Relaxed structures from a DFT study of an O vacancy near the interface of SiO2 on the polar faces of 4H-SiC

They can include metastable forms and reference structures, such as a clean host or a free molecule. Learned potentials proposed many of the starting structures, and made any amorphous part.

A reaction's end (C91H9O62Si120, net moment 1 μB), relaxed in r2SCAN:
282
Lattice="11.0972 0 0 -0.4268 11.089 0 -0.8096 0.6209 25.9901" pbc="T T T"
C 4.073 4.648 0.502
C 4.942 1.646 0.632
C 3.178 7.635 0.617
C 7.971 1.053 0.724
C 1.896 2.392 0.749
C 0.981 5.313 0.722
C 6.168 6.875 0.694
C 8.283 9.041 0.686
C 2.327 10.569 0.748
C 10.861 0.12 0.753
C 10.024 3.062 0.777
C 7.042 3.9 0.771
C 9.191 6.077 0.809
C 0.19 8.297 0.794
C 5.314 9.826 0.769
Si 3.636 2.909 1.223
Si 2.763 5.864 1.164
Si 6.605 2.184 1.337
Si 5.749 5.141 1.289
Si 7.862 7.334 1.342
Si 4.885 8.095 1.322
Si 1.903 8.827 1.332
Si 7.042 10.332 1.259
Si 4.043 11.053 1.348
Si 1.469 0.67 1.368
Si 0.615 3.589 1.374
Si 8.746 4.327 1.383
Si -0.217 6.595 1.429
Si 9.99 9.509 1.365
Si 9.643 1.374 1.483
C 2.757 5.849 3.119
C 1.475 0.674 3.25
C 6.6 2.156 3.225
C 3.626 2.904 3.153
C 5.735 5.118 3.189
C 7.881 7.326 3.226
C 4.883 8.078 3.208
C 1.911 8.81 3.222
C 10.005 9.526 3.249
C 7.04 10.318 3.182
C 4.041 11.042 3.229
C 9.608 1.393 3.32
C 0.625 3.615 3.254
C 8.742 4.362 3.256
C -0.216 6.577 3.282
Si 3.191 1.183 3.846
Si 5.316 3.392 3.834
Si 2.347 4.13 3.813
Si 7.444 5.6 3.847
Si 4.454 6.346 3.816
Si 1.502 7.077 3.844
Si 6.597 8.576 3.828
Si 6.176 0.434 3.851
Si 0.216 1.9 3.911
Si 8.304 2.637 3.881
Si 10.451 4.848 3.885
Si 9.587 7.81 3.881
Si 3.612 9.312 3.855
Si 0.624 10.031 3.87
Si 8.732 10.756 3.889
C 6.173 0.418 5.746
C 5.316 3.382 5.736
C 2.346 4.126 5.727
C 7.445 5.597 5.74
C 4.457 6.344 5.722
C 1.496 7.074 5.741
C 6.592 8.567 5.729
C 3.187 1.174 5.751
C 0.204 1.899 5.787
C 8.3 2.633 5.763
C 10.446 4.851 5.764
C 9.587 7.809 5.764
C 3.61 9.305 5.752
C 0.624 10.031 5.767
C 8.727 10.756 5.771
Si 1.484 0.669 6.397
Si 9.581 1.396 6.38
Si 6.588 2.138 6.371
Si 3.615 2.893 6.38
Si 0.642 3.63 6.377
Si 8.73 4.362 6.368
Si 5.732 5.112 6.356
Si 2.765 5.845 6.377
Si -0.214 6.579 6.368
Si 7.867 7.328 6.359
Si 4.886 8.067 6.366
Si 1.91 8.799 6.384
Si 10.013 9.533 6.394
Si 7.017 10.279 6.389
Si 4.039 11.027 6.383
C 8.73 4.356 8.247
C 5.726 5.11 8.242
C -0.213 6.581 8.246
C 7.862 7.331 8.236
C 1.479 0.669 8.287
C 9.577 1.391 8.254
C 6.581 2.126 8.256
C 3.613 2.884 8.282
C 0.644 3.627 8.257
C 2.758 5.84 8.278
C 4.886 8.062 8.263
C 1.906 8.795 8.276
C 10.011 9.534 8.279
C 7.014 10.278 8.282
C 4.034 11.019 8.281
Si 10.038 3.105 8.85
Si 6.991 3.856 8.838
Si 9.161 6.112 8.828
Si 7.873 0.916 8.912
Si 4.882 1.649 8.936
Si 1.909 2.399 8.922
Si 4.033 4.607 8.917
Si 1.052 5.346 8.912
Si 6.163 6.829 8.889
Si 3.187 7.563 8.916
Si 0.197 8.299 8.903
Si 8.296 9.044 8.902
Si 5.308 9.781 8.918
Si 2.33 10.52 8.912
Si -0.665 11.264 8.906
C 10.047 3.092 10.712
C 6.98 3.843 10.691
C 9.157 6.114 10.679
C 7.874 0.917 10.824
C 1.903 2.404 10.83
C 4.034 4.604 10.826
C 1.047 5.34 10.825
C 6.162 6.824 10.789
C 3.188 7.561 10.825
C 0.19 8.291 10.796
C 8.293 9.039 10.798
C 5.305 9.776 10.823
C 2.321 10.517 10.8
C -0.672 11.268 10.8
C 4.876 1.642 10.867
Si 8.727 4.349 11.109
Si 1.468 0.668 11.41
Si 5.766 5.086 11.396
Si -0.265 6.557 11.406
Si 7.878 7.294 11.396
Si 1.893 8.793 11.428
Si 10.009 9.537 11.404
Si 7.016 10.273 11.437
Si 9.583 1.421 11.453
Si 6.601 2.156 11.453
Si 3.597 2.893 11.501
Si 0.6 3.617 11.459
Si 2.76 5.837 11.463
Si 4.895 8.053 11.469
Si 4.014 10.987 11.476
C 8.731 4.331 12.834
C 1.47 0.666 13.267
C 5.808 5.068 13.28
C -0.299 6.529 13.312
C 7.892 7.264 13.296
C 1.871 8.786 13.307
C 10.008 9.551 13.276
C 7.013 10.269 13.323
C 9.579 1.446 13.431
C 6.612 2.162 13.391
C 0.559 3.618 13.414
C 2.776 5.846 13.374
C 4.909 8.043 13.414
C 4.006 10.961 13.396
C 3.578 2.906 13.462
Si 7.628 5.43 13.81
Si 8.349 2.869 13.888
Si 10.188 4.784 13.862
Si 4.548 6.286 13.938
Si 1.409 7.062 13.905
Si 9.583 7.812 13.873
Si 0.61 10.036 13.896
Si 8.718 10.773 13.93
Si 6.153 0.407 13.953
Si 3.157 1.132 13.96
Si 0.222 1.865 13.993
Si 5.339 3.399 13.971
Si 6.65 8.519 13.966
Si 2.244 4.176 14.051
Si 3.548 9.196 14.056
C 8.711 4.398 15.16
H 1.236 7.138 15.348
O 9.511 7.96 15.508
O 0.665 10.204 15.544
O 6.01 0.376 15.566
O 2.958 1.006 15.593
O 5.497 3.605 15.606
O 4.791 6.149 15.569
O 6.96 8.568 15.601
O 8.707 10.529 15.564
O 0.436 1.654 15.652
O 2.008 4.423 15.676
O 3.335 8.894 15.685
Si 8.449 9.024 16.144
Si 1.531 0.538 16.228
H 8.695 4.441 16.247
Si 5.188 4.899 16.537
H 10.385 1.736 17.022
Si 2.384 5.088 17.115
O 2.333 6.703 17.083
Si 3.017 8.176 17.129
Si 6.083 0.592 17.152
H 7.312 1.377 17.414
O 3.886 4.585 17.443
O 6.32 5.224 17.642
O 4.82 1.471 17.697
O 8.662 9.024 17.72
O 5.786 10.23 17.849
O 1.231 11.504 17.83
O 9.968 1.505 17.866
O 4.431 7.966 17.88
O 2.06 9.088 18.07
O 1.508 4.524 18.35
Si 8.715 2.402 18.361
O 9.193 3.964 18.589
Si 5.444 8.903 18.702
O 9.036 6.637 18.833
Si 1.461 10.319 18.943
Si 8.342 8.089 18.993
Si 4.564 2.183 19.139
O 6.729 8 19.069
Si 5.975 4.971 19.247
O 3.018 2.599 19.378
O 5.538 3.424 19.403
Si 8.869 5.202 19.569
O 0.036 10.03 19.64
O 8.229 1.655 19.748
Si 1.897 3.711 19.711
H 4.947 5.867 19.761
O 7.34 5.144 20.097
O 4.764 9.403 20.068
O 5.024 1.058 20.196
O 2.488 10.659 20.174
O 0.53 3.047 20.281
O 8.903 8.8 20.315
Si 4.047 10.711 20.674
O 9.883 5.036 20.812
Si 10.059 9.803 20.83
O 2.448 4.709 20.897
Si 8.682 1.305 21.257
O 9.312 11.154 21.314
Si -0.489 3.697 21.384
O 9.495 2.613 21.786
O 1.06 6.759 21.763
O -0.275 9.073 22.063
O 7.348 0.999 22.159
Si 1.683 5.32 22.199
O 4.525 10.706 22.223
O 0.476 4.27 22.58
Si 0.18 7.694 22.752
Si 5.642 11.572 23.041
O 9.962 6.841 23.208
O 2.577 5.614 23.515
O 5.238 1.615 23.815
O 1.126 7.979 24.043
O 8.854 4.48 24.096
O 4.076 3.723 24.204
O 9.787 2.047 24.318
O 5.118 5.996 24.32
O 3.941 8.178 24.262
O 6.679 8.275 24.268
O 2.421 10.135 24.334
O 8.728 10.387 24.322
O 6.192 10.695 24.271
O 0.017 11.244 24.324
O 2.633 1.593 24.354
Si 9.601 5.904 24.467
Si 3.7 5.207 24.61
Si 4.081 2.227 24.735
Si 5.335 7.527 24.816
Si 2.449 8.575 24.758
Si 7.325 9.697 24.82
Si 1.516 11.329 24.895
Si 9.65 11.637 24.878
Si 8.815 3.139 25.038
O 7.46 2.158 25.315
O -0.081 5.694 25.28
O 8.548 6.777 25.35
H 1.003 3.024 25.643
H 6.266 4.511 25.666
H -0.639 8.868 25.689
H 4.474 10.457 25.666

A reaction's end (C91H9O62Si120, net moment 1 μB), relaxed in r2SCAN:
282
Lattice="11.0972 0 0 -0.4268 11.089 0 -0.8096 0.6209 25.9901" pbc="T T T"
C 4.045 4.628 0.491
C 4.922 1.629 0.643
C 3.159 7.622 0.613
C 7.95 1.036 0.731
C 0.961 5.296 0.719
C 6.146 6.857 0.686
C 8.265 9.023 0.691
C 2.307 10.558 0.749
C 10.839 0.111 0.752
C 1.875 2.379 0.752
C 10.002 3.048 0.776
C 7.023 3.887 0.767
C 9.175 6.064 0.804
C 0.174 8.287 0.793
C 5.293 9.812 0.776
Si 3.616 2.894 1.227
Si 2.743 5.849 1.16
Si 6.586 2.172 1.341
Si 5.726 5.125 1.28
Si 7.843 7.317 1.34
Si 4.867 8.081 1.321
Si 1.887 8.816 1.332
Si 7.023 10.317 1.263
Si 1.448 0.659 1.37
Si 0.595 3.576 1.376
Si 8.728 4.315 1.381
Si -0.234 6.582 1.426
Si 9.973 9.497 1.366
Si 4.024 11.039 1.355
Si 9.623 1.363 1.487
C 2.745 5.843 3.12
C 6.589 2.152 3.23
C 3.614 2.899 3.157
C 5.723 5.11 3.186
C 7.87 7.317 3.225
C 4.874 8.07 3.208
C 1.901 8.804 3.223
C 9.995 9.521 3.25
C 7.029 10.311 3.185
C 4.03 11.035 3.235
C 1.463 0.669 3.251
C 9.597 1.389 3.323
C 0.613 3.609 3.256
C 8.73 4.356 3.256
C -0.226 6.571 3.281
Si 3.18 1.179 3.849
Si 5.305 3.388 3.837
Si 2.335 4.126 3.816
Si 7.433 5.594 3.849
Si 4.445 6.339 3.818
Si 1.492 7.071 3.846
Si 6.588 8.569 3.83
Si 6.167 0.43 3.855
Si 0.206 1.896 3.914
Si 8.294 2.634 3.886
Si 10.44 4.844 3.887
Si 9.577 7.803 3.88
Si 3.603 9.306 3.856
Si 0.616 10.027 3.87
Si 8.722 10.752 3.891
C 6.171 0.424 5.75
C 5.312 3.385 5.742
C 2.34 4.128 5.732
C 7.442 5.597 5.744
C 4.455 6.344 5.727
C 1.491 7.075 5.747
C 6.593 8.565 5.733
C 3.186 1.178 5.753
C 0.201 1.901 5.791
C 8.296 2.636 5.769
C 10.441 4.852 5.769
C 9.585 7.809 5.765
C 3.61 9.306 5.751
C 0.624 10.034 5.766
C 8.725 10.761 5.774
Si 1.486 0.674 6.397
Si 9.581 1.404 6.388
Si 6.586 2.146 6.381
Si 3.612 2.898 6.384
Si 0.637 3.631 6.385
Si 8.727 4.364 6.377
Si 5.732 5.113 6.365
Si 2.764 5.847 6.381
Si -0.22 6.58 6.376
Si 7.869 7.327 6.367
Si 4.887 8.07 6.367
Si 1.91 8.803 6.383
Si 10.012 9.536 6.388
Si 7.016 10.282 6.388
Si 4.038 11.03 6.383
C 1.491 0.682 8.287
C 9.584 1.407 8.264
C 6.585 2.143 8.271
C 3.615 2.897 8.287
C 0.641 3.635 8.269
C 8.734 4.363 8.257
C 5.738 5.116 8.255
C 2.767 5.848 8.281
C -0.215 6.585 8.259
C 7.874 7.333 8.25
C 4.893 8.072 8.264
C 1.915 8.807 8.273
C 10.019 9.545 8.267
C 7.018 10.287 8.277
C 4.04 11.029 8.28
Si 7.878 0.924 8.909
Si 4.881 1.659 8.936
Si 1.913 2.415 8.931
Si 10.033 3.127 8.88
Si 7.012 3.873 8.869
Si 4.045 4.618 8.926
Si 1.061 5.353 8.914
Si 9.163 6.101 8.863
Si 6.169 6.841 8.892
Si 3.195 7.575 8.915
Si 0.206 8.312 8.89
Si 8.306 9.058 8.892
Si 5.313 9.794 8.92
Si 2.341 10.534 8.916
Si -0.651 11.275 8.894
C 7.009 3.865 10.736
C 9.164 6.095 10.734
C 7.884 0.929 10.811
C 1.913 2.432 10.844
C 10.044 3.117 10.759
C 4.058 4.625 10.841
C 1.066 5.353 10.82
C 6.175 6.847 10.787
C 3.202 7.581 10.822
C 0.208 8.313 10.771
C 8.311 9.066 10.779
C 5.316 9.798 10.83
C 2.344 10.54 10.811
C -0.642 11.283 10.774
C 4.874 1.659 10.859
Si 8.733 4.342 11.277
Si 1.487 0.693 11.413
Si 9.607 1.41 11.426
Si 6.595 2.16 11.431
Si 5.791 5.118 11.42
Si -0.234 6.584 11.383
Si 7.892 7.329 11.376
Si 1.908 8.815 11.418
Si 10.032 9.558 11.376
Si 7.029 10.292 11.436
Si 3.612 2.918 11.514
Si 0.607 3.645 11.482
Si 2.777 5.858 11.461
Si 4.909 8.074 11.469
Si 4.036 11.013 11.502
C 8.727 4.288 13.068
C 7.919 7.338 13.241
C 10.047 9.573 13.24
C 1.495 0.706 13.271
C 6.59 2.156 13.322
C 5.847 5.127 13.31
C -0.245 6.586 13.252
C 1.897 8.822 13.293
C 7.031 10.297 13.327
C 9.617 1.398 13.351
C 0.565 3.663 13.449
C 2.794 5.879 13.365
C 4.929 8.074 13.413
C 3.609 2.947 13.486
C 4.039 10.999 13.459
Si 9.625 7.848 13.82
Si 8.32 2.656 13.862
Si 10.245 4.921 13.928
Si 7.669 5.576 13.877
Si 4.558 6.322 13.94
Si 1.44 7.103 13.892
Si 0.636 10.068 13.882
Si 8.756 10.76 13.905
Si 6.197 0.451 14.001
Si 3.174 1.175 13.995
Si 0.222 1.89 13.986
Si 5.388 3.439 13.972
Si 6.676 8.554 13.952
Si 3.568 9.231 14.045
Si 2.26 4.216 14.056
H 8.364 2.774 15.345
C 8.959 5.354 15.298
H 1.262 7.16 15.34
O 9.593 8.01 15.448
O 0.677 10.228 15.529
O 8.754 10.537 15.546
O 6.289 0.62 15.621
O 2.93 1.073 15.625
O 0.382 1.659 15.649
O 5.6 3.661 15.606
O 4.768 6.175 15.573
O 7.017 8.567 15.585
O 1.978 4.505 15.664
O 3.331 8.939 15.655
Si 8.513 9.026 16.119
Si 1.499 0.567 16.231
H 8.98 5.516 16.367
Si 5.179 4.927 16.535
H 10.118 1.643 16.938
Si 2.393 5.132 17.106
O 2.454 6.747 17.121
Si 3.087 8.248 17.118
Si 6.419 0.854 17.228
O 3.866 4.531 17.389
O 5.024 1.558 17.74
O 6.215 5.329 17.699
O 8.775 8.912 17.685
O 9.7 1.4 17.774
O 4.551 8.196 17.785
O 6.114 10.413 17.828
O 1.171 11.508 17.831
O 2.084 9.114 18.047
Si 8.282 2.002 18.252
O 1.487 4.568 18.322
O 8.431 3.649 18.383
O 8.877 6.371 18.576
Si 5.605 9.087 18.614
Si 8.393 7.898 18.886
Si 1.458 10.32 18.929
O 6.789 8.065 19.032
Si 4.564 2.239 19.141
O 2.984 2.561 19.204
Si 5.823 5.091 19.297
Si 8.598 4.954 19.354
O 5.406 3.547 19.496
Si 1.872 3.646 19.615
O 0.048 9.99 19.632
O 8.028 1.376 19.74
H 4.795 6.01 19.774
O 4.876 9.583 19.956
O 0.537 2.886 20.132
O 7.202 5.237 20.134
O 9.121 8.419 20.22
O 2.493 10.657 20.15
O 4.944 1.17 20.283
O 9.759 4.696 20.44
Si 4.045 10.766 20.651
Si 10.067 9.606 20.771
O 2.406 4.581 20.859
Si 8.604 1.077 21.213
Si -0.55 3.493 21.186
O 9.141 10.857 21.217
O 9.516 2.352 21.651
O 1.035 6.654 21.73
Si 1.6 5.183 22.139
O -0.241 8.996 22.053
O 7.318 0.886 22.2
O 4.481 10.653 22.209
O 0.328 4.172 22.396
Si 0.193 7.608 22.735
Si 5.591 11.492 23.058
O 9.963 6.773 23.188
O 2.469 5.416 23.493
O 5.2 1.541 23.831
O 1.153 7.893 24.017
O 8.809 4.46 24.096
O 4.138 3.693 24.229
O 9.749 2.036 24.302
O 5.03 5.998 24.282
O 3.93 8.205 24.258
O 6.672 8.229 24.272
O 2.359 10.116 24.321
O 8.689 10.38 24.322
O 6.132 10.624 24.298
O -0.018 11.243 24.323
O 2.606 1.591 24.365
Si 9.58 5.87 24.464
Si 3.646 5.157 24.587
Si 4.068 2.196 24.749
Si 5.303 7.511 24.807
Si 2.429 8.562 24.751
Si 7.303 9.66 24.826
Si 1.482 11.324 24.896
Si 9.614 11.63 24.875
Si 8.782 3.12 25.038
O 7.433 2.133 25.321
O -0.103 5.655 25.278
O 8.55 6.769 25.347
H 0.984 3.013 25.647
H 6.243 4.493 25.662
H -0.655 8.86 25.687
H 4.452 10.446 25.673

A reaction's end (C91H9O62Si120, net moment 1 μB), relaxed in r2SCAN:
282
Lattice="11.0972 0 0 -0.4268 11.089 0 -0.8096 0.6209 25.9901" pbc="T T T"
C 4.069 4.648 0.499
C 4.94 1.647 0.633
C 3.173 7.636 0.615
C 7.968 1.054 0.725
C 1.893 2.393 0.749
C 0.978 5.314 0.72
C 6.163 6.876 0.691
C 8.28 9.042 0.684
C 2.324 10.571 0.748
C 10.858 0.123 0.75
C 10.021 3.063 0.775
C 7.039 3.901 0.77
C 9.188 6.079 0.807
C 0.187 8.299 0.793
C 5.311 9.827 0.769
Si 3.633 2.909 1.223
Si 2.76 5.864 1.163
Si 6.602 2.186 1.337
Si 5.745 5.142 1.287
Si 7.859 7.335 1.34
Si 4.882 8.096 1.321
Si 1.9 8.828 1.332
Si 7.039 10.333 1.26
Si 4.04 11.054 1.349
Si 1.466 0.672 1.369
Si 0.612 3.59 1.373
Si 8.744 4.328 1.382
Si -0.22 6.596 1.428
Si 9.988 9.511 1.363
Si 9.64 1.375 1.483
C 2.756 5.851 3.119
C 6.6 2.159 3.226
C 3.626 2.906 3.154
C 5.734 5.12 3.188
C 7.88 7.329 3.225
C 4.882 8.08 3.207
C 1.91 8.813 3.223
C 10.004 9.529 3.248
C 7.039 10.32 3.182
C 4.04 11.044 3.23
C 1.474 0.676 3.25
C 9.607 1.395 3.32
C 0.625 3.617 3.254
C 8.741 4.364 3.255
C -0.217 6.58 3.282
Si 3.19 1.185 3.848
Si 5.315 3.394 3.834
Si 2.346 4.133 3.814
Si 7.444 5.602 3.846
Si 4.454 6.349 3.816
Si 1.502 7.08 3.844
Si 6.596 8.579 3.828
Si 6.176 0.436 3.852
Si 0.216 1.903 3.912
Si 8.303 2.639 3.882
Si 10.45 4.851 3.885
Si 9.586 7.812 3.88
Si 3.611 9.314 3.856
Si 0.623 10.033 3.871
Si 8.731 10.758 3.889
C 6.174 0.421 5.747
C 5.317 3.385 5.737
C 2.348 4.13 5.728
C 7.446 5.6 5.74
C 4.458 6.348 5.723
C 1.498 7.078 5.742
C 6.594 8.57 5.73
C 3.189 1.177 5.753
C 0.206 1.901 5.788
C 8.301 2.636 5.764
C 10.447 4.854 5.765
C 9.589 7.812 5.764
C 3.612 9.308 5.753
C 0.626 10.034 5.768
C 8.728 10.759 5.772
Si 1.486 0.672 6.399
Si 9.583 1.399 6.382
Si 6.59 2.142 6.373
Si 3.617 2.897 6.382
Si 0.644 3.633 6.377
Si 8.732 4.365 6.368
Si 5.734 5.115 6.357
Si 2.767 5.848 6.378
Si -0.212 6.583 6.368
Si 7.868 7.332 6.359
Si 4.888 8.071 6.367
Si 1.912 8.802 6.386
Si 10.015 9.536 6.395
Si 7.019 10.282 6.391
Si 4.041 11.03 6.386
C 8.734 4.361 8.247
C 5.73 5.115 8.242
C -0.209 6.585 8.246
C 7.865 7.335 8.236
C 1.484 0.672 8.291
C 9.581 1.394 8.255
C 6.584 2.13 8.258
C 3.618 2.888 8.284
C 0.648 3.631 8.257
C 2.763 5.844 8.279
C 4.889 8.066 8.265
C 1.911 8.8 8.279
C 10.015 9.538 8.281
C 7.017 10.282 8.285
C 4.038 11.023 8.285
Si 6.995 3.861 8.839
Si 9.165 6.117 8.828
Si 7.877 0.92 8.915
Si 4.886 1.652 8.941
Si 1.913 2.403 8.925
Si 10.042 3.109 8.85
Si 4.037 4.611 8.919
Si 1.056 5.349 8.912
Si 6.167 6.834 8.891
Si 3.191 7.568 8.919
Si 0.202 8.304 8.904
Si 8.3 9.048 8.904
Si 5.311 9.786 8.924
Si 2.337 10.525 8.919
Si -0.66 11.268 8.909
C 10.052 3.096 10.712
C 6.985 3.85 10.691
C 9.163 6.12 10.678
C 7.88 0.923 10.825
C 1.91 2.408 10.832
C 4.039 4.608 10.829
C 1.053 5.344 10.825
C 6.167 6.83 10.791
C 3.194 7.566 10.828
C 0.198 8.296 10.797
C 8.299 9.045 10.8
C 5.311 9.782 10.831
C 2.332 10.523 10.812
C -0.665 11.273 10.803
C 4.882 1.646 10.874
Si 8.733 4.355 11.108
Si 1.476 0.674 11.416
Si 5.772 5.092 11.399
Si -0.258 6.562 11.405
Si 7.884 7.299 11.396
Si 1.901 8.799 11.433
Si 10.016 9.541 11.405
Si 7.022 10.279 11.443
Si 9.588 1.425 11.454
Si 6.607 2.164 11.455
Si 3.604 2.897 11.505
Si 0.605 3.621 11.459
Si 2.765 5.841 11.465
Si 4.901 8.058 11.473
Si 4.026 10.993 11.497
C 8.738 4.338 12.834
C 1.48 0.672 13.274
C 5.815 5.077 13.283
C -0.291 6.533 13.308
C 7.901 7.269 13.294
C 1.882 8.793 13.313
C 10.019 9.554 13.276
C 7.022 10.276 13.328
C 9.585 1.449 13.432
C 6.621 2.176 13.387
C 0.565 3.622 13.411
C 2.781 5.85 13.377
C 4.916 8.047 13.417
C 4.026 10.97 13.435
C 3.585 2.912 13.467
Si 7.635 5.436 13.81
Si 8.356 2.876 13.885
Si 10.196 4.79 13.86
Si 4.554 6.292 13.944
Si 1.415 7.067 13.905
Si 9.592 7.815 13.872
Si 0.618 10.042 13.899
Si 8.729 10.773 13.931
Si 6.183 0.428 13.981
Si 3.165 1.141 13.98
Si 0.226 1.87 13.993
Si 5.347 3.408 13.976
Si 2.249 4.179 14.049
Si 6.657 8.524 13.965
Si 3.558 9.196 14.073
C 8.722 4.407 15.159
H 1.234 7.142 15.346
O 9.518 7.953 15.508
O 0.669 10.211 15.547
O 6.142 0.476 15.6
O 2.949 1.025 15.613
O 5.497 3.622 15.61
O 4.786 6.157 15.577
O 6.966 8.565 15.598
O 8.726 10.518 15.56
O 0.422 1.661 15.656
O 2.004 4.414 15.672
O 3.343 8.87 15.697
Si 8.456 9.019 16.141
Si 1.519 0.548 16.235
H 8.711 4.46 16.244
Si 5.177 4.906 16.547
H 10.228 1.736 16.902
Si 2.366 5.076 17.114
O 2.289 6.689 17.082
Si 2.997 8.152 17.136
Si 6.184 0.583 17.215
O 3.872 4.59 17.448
H 7.402 2.618 17.487
O 4.902 1.507 17.695
O 9.716 1.469 17.679
O 6.299 5.223 17.666
O 8.655 9.012 17.719
O 5.672 10.15 17.777
O 1.199 11.507 17.839
O 4.383 7.892 17.925
O 2.041 9.085 18.057
Si 8.582 2.391 18.334
O 1.491 4.497 18.342
O 9.135 3.913 18.574
Si 5.41 8.858 18.698
O 9.015 6.599 18.789
Si 1.445 10.309 18.939
Si 8.329 8.055 18.975
Si 4.578 2.181 19.139
O 6.716 7.977 19.054
Si 5.957 4.981 19.275
O 3.02 2.577 19.352
O 5.512 3.44 19.46
Si 8.853 5.173 19.543
O 0.02 10.015 19.633
O 8.155 1.633 19.718
Si 1.894 3.68 19.697
H 4.94 5.888 19.793
O 7.336 5.14 20.107
O 4.767 9.387 20.074
O 5.013 1.04 20.191
O 2.478 10.638 20.167
O 0.529 3.002 20.262
O 8.905 8.739 20.306
Si 4.037 10.694 20.668
O 9.894 5.006 20.763
Si 10.037 9.772 20.813
O 2.433 4.683 20.886
Si 8.643 1.283 21.221
O 9.261 11.122 21.262
Si -0.497 3.665 21.352
O 9.473 2.585 21.737
O 1.05 6.741 21.757
O 7.323 0.986 22.141
O -0.29 9.063 22.056
Si 1.666 5.296 22.188
O 4.504 10.693 22.221
O 0.455 4.243 22.555
Si 0.174 7.684 22.744
Si 5.623 11.559 23.034
O 9.958 6.831 23.203
O 2.559 5.585 23.507
O 5.228 1.604 23.813
O 1.125 7.975 24.031
O 8.846 4.479 24.094
O 4.087 3.721 24.207
O 9.778 2.048 24.307
O 5.104 6 24.313
O 3.935 8.182 24.26
O 6.675 8.272 24.268
O 2.412 10.137 24.332
O 8.722 10.389 24.319
O 6.186 10.69 24.264
O 0.011 11.248 24.322
O 2.627 1.598 24.357
Si 9.596 5.901 24.466
Si 3.691 5.203 24.604
Si 4.078 2.225 24.736
Si 5.328 7.528 24.814
Si 2.442 8.577 24.754
Si 7.32 9.696 24.817
Si 1.51 11.332 24.895
Si 9.644 11.64 24.874
Si 8.81 3.138 25.036
O 7.456 2.156 25.316
O -0.085 5.693 25.278
O 8.546 6.778 25.348
H 1.001 3.025 25.644
H 6.262 4.511 25.665
H -0.641 8.871 25.688
H 4.471 10.46 25.665
